MACE-MPA-0 (machine-learned potential) run on In2Al2SbAs3 (P3m1) finished: bulk elastic modulus = 55 GPa
PET-OMAD-S (machine-learned potential) run on rhombohedral Au₄B (R3̄m) finished: bulk elastic modulus = 150 GPa
GFN1-xTB (tight binding) run on cubic Pt₇Ta (Fm3̄m) finished: bulk elastic modulus = 203 GPa
r2SCAN run on monoclinic As₂La₆P₃Te (C2/m) finished: bulk elastic modulus = 71 GPa